Simulation summary

At the transition-state theory on r²SCAN+rVV10 level, tetrakis(dimethylamido)molybdenum adsorbed on a full inhibitor layer of acetic acid (bound by AcOH + NH2* → C2H3O2* + NH3; 4.3 per nm²), less one molecule per cell, on non-crystalline Si3N4 with 4.3 surface NH2 and 4.3 surface NH per square nanometer (in-plane cell area 1.16 nm²) (remark: not checked against measurements; one patch of a glass that a learned potential made; the slab has a lower form; with estimated vibrations) shows a molecular desorption activation energy from the local Arrhenius slope at 250 °C of 0.70 eV, a log10 of the pre-exponential for desorption of the adsorbed molecule without reaction, in s⁻¹, at 250 °C of 18.6, a log10 of the molecular desorption rate constant in s⁻¹ at 150 °C of 10.3, a log10 of the molecular desorption rate constant in s⁻¹ at 250 °C of 11.9 and a log10 of the molecular desorption rate constant in s⁻¹ at 350 °C of 13.0.